1. Th2YO2Se3 (I4/mmm): r²SCAN shear modulus 45 GPa, Young's modulus 117 GPa
2. rutile-type vanadium(II) fluoride: r2SCAN+U largest atomic moment 2.28 μB, magnetisation 0.00 T, lead of parallel spins over the best other order -4 meV per magnetic atom